Computed values

With HSE06, we obtain for V3Cu2 [I4/mmm] a D(E) averaged from about 0.4 eV below to about 0.4 eV above E_F of 0.510 states/eV per atom.